Computed values

Ga$_2$PN (space group Cm)
functional: BLYP
remark: doubtful: it includes the strain energy of another functional's geometry
energy relative to the composition-weighted average of GaN and GaP in their P63mc forms: 242.0 meV atom⁻¹